{"formula": "Zr2SnIrTe2", "sg": "No. 115", "xc": "r²SCAN", "crystal density [g/cc]": 9.13, "E_coh per atom [eV per atom]": 5.12, "density of states at the Fermi level [per eV per atom]": 0.332}